Calculated properties

compound; space group; case; theory; remark; total magnetic moment per atom [μ_B/atom]
BaAgVTe3; P21/m; (001) surface, 9.5 Å film; DFT-PBEsol; -; 0.33
hexagonal InCu4Mn(10-10) surface; P63mc, No. 186; film thickness 12.7 Å; hybrid DFT (HSE06); -; 0.73
monoclinic CoMg4(001) surface; C2/c, No. 15; film thickness 11.7 Å; rMS-RPBEl; -; 0.20
Mg2Co3CuO6; Pm; -; DFT (r2SCAN); not the ground state; 0.83
hexagonal AlAgCo2; P-6m2, No. 187; -; DFT (r2SCAN); -; 0.74
K2NaLi3Ni2O4; C222; -; hybrid DFT (HSE06); -; 0.17
trigonal CoSrSeO6(11-20) surface; P312, No. 149; film thickness 4.9 Å; DFT-PBEsol; -; 0.33
FeRuCo4Ga8; P4/mmm; -; BEEF-vdW; -; 0.05
Fe2CoPd3; P4/mmm; (110) surface, 7.5 Å film; HSE12s; -; 1.71
tetragonal Al3Mn4Ta(110) surface; P4/mmm, No. 123; film thickness 10.6 Å; HISS; -; 1.67
scheelite NbGdO4(001) surface; -; film thickness 11.0 Å; hybrid DFT (HSE06); -; 1.17
tetragonal UOSe; P4/nmm, No. 129; -; PBEsol+SOC; -; 0.52
tetragonal Al2Cu2Co(110) surface; I4mm, No. 107; film thickness 4.2 Å; DFT (r2SCAN); -; 0.31
orthorhombic Au2NiCo3Mn2N; Fmm2, No. 42; -; hybrid DFT (HSE06); -; 1.54
tetragonal Al5FeMn4; P4/mmm, No. 123; -; hybrid DFT (HSE06); doubtful: the cells may be in different spin or electronic states, so their differences needn't come from the stated change; 1.28
L12 MnPd3; Pm-3m; (111) surface, 4.4 Å film; hybrid DFT (HSE06); -; 1.28
IrNi6CuAg4; Imm2; -; DFT-PBEsol; -; 0.20
trigonal FeRaLiF6(11-20) surface; P312, No. 149; film thickness 5.3 Å; r2SCAN+rVV10; -; 0.56
orthorhombic CoMn5; Cmmm, No. 65; -; DFT (LDA); -; 0.09
monoclinic Sn2V2S3Se5; Cm, No. 8; atomically thin sheet, number of layers: 2; DFT (LDA); -; 0.00
Fe3CoPt4; P4/mmm; (110) surface, 9.5 Å film; HISS; doubtful: the cells may be in different spin or electronic states, so their differences needn't come from the stated change; 1.75
tetragonal Pd3Rh(100) surface; I4/mmm, No. 139; film thickness 5.8 Å; hybrid DFT (HSE06); -; 0.70
monoclinic Ag2Mn2AsS6; C2/m, No. 12; -; DFT (LDA); not the ground state; 0.40
tetragonal Al3FeMn2; P4/mmm, No. 123; -; hybrid DFT (HSE06); -; 1.16